Relaxed structures from a DFT study of the gas-phase oxidative addition Ru(C6H6) + PH3 → RuH(C6H6)(PH2)

They can include metastable forms and fragments. Learned potentials proposed many of the starting structures.

A free molecule (6 C, 9 H, 1 P and 1 Ru atoms, singlet), relaxed in ωB97X-D3(BJ):
17
pbc="F F F"
Ru 0.388 0.076 -0.555
C -0.006 -1.18 1.184
H 0.311 -2.215 1.325
C -1.268 -0.902 0.603
H -1.92 -1.716 0.285
C -1.587 0.442 0.279
H -2.497 0.663 -0.282
C -0.724 1.513 0.663
H -0.976 2.54 0.397
C 0.491 1.223 1.333
H 1.188 2.03 1.56
C 0.872 -0.12 1.57
H 1.846 -0.348 2.005
H 1.583 0.945 -1.192
P 0.673 -0.757 -2.495
H 1.585 -0.375 -3.494
H 0.042 -1.82 -3.186

The reactants' complex (6 C, 9 H, 1 P and 1 Ru atoms, triplet), relaxed in ωB97X-D3(BJ):
17
pbc="F F F"
Ru -0.106 0.372 0.697
C 2.026 0.382 0.073
H 2.904 0.603 0.683
C 1.352 1.43 -0.603
H 1.712 2.457 -0.512
C 0.177 1.152 -1.363
H -0.35 1.961 -1.873
C -0.283 -0.188 -1.483
H -1.182 -0.403 -2.064
C 0.391 -1.237 -0.807
H 0.012 -2.259 -0.869
C 1.531 -0.954 -0.004
H 2.04 -1.759 0.528
P -2.081 -0.235 1.677
H -3.102 0.709 1.949
H -2.127 -0.857 2.949
H -2.915 -1.173 1.022
